When an ultrathin sheet of PtS2 (bilayer, 0° twist, S atop S) is calculated with r2SCAN+D3(BJ)+SOC, the conduction band minimum below the vacuum level is 4.67 eV.
We ran r2SCAN+rVV10 on an ultrathin sheet of WS2 (bilayer, 180° twist, S on top of W) and found that its conduction band minimum below the vacuum level is 3.98 eV.
We ran DFT (LDA) on an ultrathin sheet of SnS2 (double layer, interlayer rotation 180°, S–S eclipsed across the interface) and found that its conduction band minimum below the vacuum level is 5.60 eV.
We ran vdW-DF-cx on an ultrathin sheet of MoTe2 (bilayer, 0° twist, Te atop Te) and found that its conduction band minimum below the vacuum level is 3.88 eV.
We ran PBE+D3 on a sheet of InGaS2 (two layers, parallel, S over a hollow) (remark: doubtful) and found that its conduction band minimum below the vacuum level is 4.83 eV.
We ran DFT-HSE06 on a sheet of InTe (two layers, turned 180°, Te over Te) and found that its conduction band minimum below the vacuum level is 3.67 eV.
We ran DFT-PBE on a sheet of WO2 (two layers, turned 180°, O over a hollow) and found that its conduction band minimum below the vacuum level is 5.10 eV.
When an ultrathin sheet of InS (double layer, interlayer rotation 180°, S–S eclipsed across the interface) is calculated with PBEsol+D3(BJ), the conduction band minimum below the vacuum level is 4.65 eV.
We ran SCAN on an ultrathin sheet of GaS and found that its conduction band minimum below the vacuum level is 3.68 eV.
We ran DFT-HSE06 on an ultrathin sheet of Bi2Te2Se (bilayer, 0° twist, Te atop Te) and found that its conduction band minimum below the vacuum level is 4.39 eV.
When a sheet of WSSe (two layers, turned 180°, S over W) is calculated with LAK (remark: doubtful), the conduction band minimum below the vacuum level is 3.19 eV.
We ran rSCAN on an ultrathin sheet of PtO2 (bilayer, parallel stacking, O above subsurface O) and found that its conduction band minimum below the vacuum level is 5.62 eV.
We ran r2SCAN+rVV10 on an ultrathin sheet of ZrS2 (double layer, interlayer rotation 180°, S–S eclipsed across the interface) and found that its conduction band minimum below the vacuum level is 5.46 eV.
We ran r2SCAN+rVV10 on an ultrathin sheet of ScSbTe3 (2L, parallel, top-layer Te over bottom-layer Sb) (remark: doubtful) and found that its conduction band minimum below the vacuum level is 3.48 eV.
When an ultrathin sheet of WSe2 (bilayer, 180° twist, Se on top of W) is calculated with DFT-HSE06, the conduction band minimum below the vacuum level is 3.51 eV.
When an ultrathin sheet of WTe2 is calculated with rev-vdW-DF2, the conduction band minimum below the vacuum level is 3.79 eV.